Calculated properties

1. Sb for Si in the film (site 4, with 5 Ti, 1 Ge and 1 Si as neighbours) at a contact of amorphous Ti0.50(Si,Ge)0.50 on Si0.5Ge0.5, sample 3: HSE06 (VASP, unrelaxed, k points: 2, spin orbit: False) E_seg relative to the bulk -1.30 eV, ΔΦ_Bn -0.059 eV
2. Al substituting for Si in plane 3 (site 3, 4 Si neighbors) at the a-Ni0.50Si0.50/Si interface, sample 4: r2SCAN (VASP, unrelaxed, k points: 4) E_seg relative to the bulk -0.24 eV, ΔΦ_Bn 0.288 eV
3. As for Ge in the film (site 6, with 7 Ti, 1 Ge and 1 Si as neighbours) at a contact of amorphous Ti0.50(Si,Ge)0.50 on Si0.5Ge0.5, sample 4: r2SCAN (VASP, unrelaxed, k points: 2) E_seg relative to the bulk -1.15 eV, ΔΦ_Bn 0.000 eV
4. O adsorbed on monolayer Mo on W(110) after exposure to 3 L of O2 at 300 K: kinetic Monte Carlo on the mean of r2SCAN and BEEF-vdW O* coverage 0.35 ML
5. Σ19(331) grain boundary in Cu with O for its roomy atom and its tight atom taken out, in a 2-fold cell: r2SCAN (CP2K, on a learned potential's structure, mesh ang: 28, transmission mesh ang: 130) RA product 0.776 fΩ m²
6. Σ13(510) boundary of Mo with C occupying interstitial position 1: r2SCAN (our DFT code, on a learned potential's structure, grain ang: 16, mesh ang: 32, relaxed ang: 10) energy of segregation per defect -2.31 eV, grain-boundary energy γ_GB 0.5 J/m2
7. P dopant occupying Si site 2 in plane 2 of an amorphous Zr0.50Si0.50 contact to Si (1 Zr and 4 Si nearest neighbors, sample 2): r2SCAN (VASP, unrelaxed) E_seg relative to the bulk -0.48 eV, ΔΦ_Bn -0.254 eV
8. P for Si in plane 3 (site 1, with 2 Ge and 2 Si as neighbours) at a contact of amorphous Ti0.50(Si,Ge)0.50 on Si0.5Ge0.5, sample 1: r2SCAN (VASP, unrelaxed) E_seg relative to the bulk -0.39 eV, ΔΦ_Bn -0.573 eV
9. N-decorated Σ11(113) boundary in Rh (interstitial position 1): r²SCAN excess volume 0.580 Å, RA product 0.541 fΩ m²
10. insertion reaction of SiH(GeH3) with the H3Si–SeH σ bond: CCSD(T) at the basis limit ΔE‡ for insertion -46.95 kJ/mol, energy of reaction -232.29 kJ/mol
11. a Σ11(113) grain boundary in Cu with S in hole 1: r²SCAN energy of segregation per defect -0.23 eV, excess volume 1.67 Å
12. O_ads on Rh(111) (O2 dose 1 L, dosing temperature 450 K): kinetic Monte Carlo on the mean of r2SCAN and BEEF-vdW O* coverage 0.10 ML